First-principles data

formula & space group & case & theory & remark & result \\
\hline
SnSiO4 & P-421m & neutral Si vacancy, 24-atom cell & PBE+D3(BJ) & - & total spin moment m$_s$ of the cell 3.992 Bohr magnetons; maximum spin magnetic moment on a single atom 0.579 Bohr magnetons \\
GeBi$_2$Sb$_2$Te$_7$ & No. 164 & neutral Te-on-Sb antisite defect, cell size N$_{atoms}$ = 36 & r²SCAN+rVV10 & doubtful: the moment doesn't fit the electron count, so bands are partly filled on this k-mesh & total spin moment m$_s$ of the cell 0.556 Bohr magnetons; maximum spin magnetic moment on a single atom 0.101 Bohr magnetons \\
cotunnite-type CaH$_2$ & No. 62 & Cu on the Ca site, 1-in-8 replacement & PBE & - & total spin moment m$_s$ of the cell 0.907 Bohr magnetons; maximum spin magnetic moment on a single atom 0.288 Bohr magnetons \\
Ge$_3$Si$_3$N$_8$ & No. 6 & neutral Si vacancy defect (site 3 of 3), cell size N$_{atoms}$ = 28 & PBEsol & - & total spin moment m$_s$ of the cell 3.998 Bohr magnetons \\
ScCu$_2$InO$_4$ & No. 12 & N on the O site (site 1 of 2), at a (001) biaxial strain of -0.75% (ordered structure's axes), site fraction 1/16 & r2SCAN & - & total spin moment m$_s$ of the cell 1 Bohr magnetons; maximum spin magnetic moment on a single atom 0.178 Bohr magnetons \\
Ba2ZrTiO6 & Fm-3m & neutral Ti vacancy, 40-atom cell & PBE & doubtful: the moment doesn't fit the electron count, so bands are partly filled on this k-mesh & total spin moment m$_s$ of the cell 3.333 Bohr magnetons; maximum spin magnetic moment on a single atom 0.511 Bohr magnetons \\
zincblende AlP & No. 216 & neutral Al vacancy defect, cell size N$_{atoms}$ = 32 & HSE03 & doubtful & total spin moment m$_s$ of the cell 3 Bohr magnetons \\
LaYP2O8 & I-4m2 & neutral P vacancy (site 2 of 2), 36-atom cell & r2SCAN & - & total spin moment m$_s$ of the cell 5 Bohr magnetons \\
YScInN3 & Imm2 & C substituting for N (next to 1 In, 4 Sc and 1 Y), under -1% of biaxial strain in the (100) plane, 16.7% C & LDA & doubtful & total spin moment m$_s$ of the cell 0.330 Bohr magnetons; maximum spin magnetic moment on a single atom 0.089 Bohr magnetons \\
InGa$_2$AlO$_6$ & No. 146 & Pb on the Al site, 1-in-4 replacement & r2SCAN & - & total spin moment m$_s$ of the cell 0.925 Bohr magnetons; maximum spin magnetic moment on a single atom 0.238 Bohr magnetons \\
Bi$_2$O$_2$Se & No. 139 & P on the Se site, 1-in-5 replacement & r²SCAN+D3(BJ) & doubtful & total spin moment m$_s$ of the cell 1 Bohr magnetons \\
WTe2 & - & In substituting for W in a sheet, 8.33% In & PBEsol & - & total spin moment m$_s$ of the cell 0.991 Bohr magnetons; maximum spin magnetic moment on a single atom 0.123 Bohr magnetons \\
Mo$_2$S$_3$Se & No. 156 & neutral Mo-on-S antisite defect (site 3 of 3), cell size N$_{atoms}$ = 24 & r2SCAN & doubtful & total spin moment m$_s$ of the cell 2 Bohr magnetons; maximum spin magnetic moment on a single atom 1.839 Bohr magnetons \\
CdInAlO$_4$ & No. 8 & neutral In vacancy defect, biaxial ε$_∥$ = -1.6%, (11-20) plane in the ordered lattice's basis, cell size 28 atoms & PBEsol & - & total spin moment m$_s$ of the cell 2.999 Bohr magnetons; maximum spin magnetic moment on a single atom 0.361 Bohr magnetons \\
Sc$_2$O$_3$ & No. 12 & F on the O site (4-fold site), 1-in-18 replacement & HSE06 & doubtful & total spin moment m$_s$ of the cell 0.252 Bohr magnetons; maximum spin magnetic moment on a single atom 0.067 Bohr magnetons \\
CrO$_3$ & No. 40 & N on the O site (site 3 of 3), 1-in-24 replacement & rVV10 & - & total spin moment m$_s$ of the cell 1 Bohr magnetons; maximum spin magnetic moment on a single atom 0.463 Bohr magnetons \\